DFT results

cadmium sulfide [P6₃mc, no. 186], under 0.5 GPa by HSE06@PBE -> theoretical band gap 1.96 eV; vs experiment: CdS (cubic, F-43m) at ambient pressure: band gap 2.41 eV
HfTaSi₂ [Immm, no. 71], using the TiTaSi₂ cell parameters by r²SCAN -> theoretical band gap 0.00 eV
gallium selenide, 2D sheet, in-plane strain: +1.6%, biaxial by PBE0@PBE -> theoretical band gap 3.25 eV
NiCoO₂ [R-3m, no. 166] by SCAN -> theoretical band gap 0.00 eV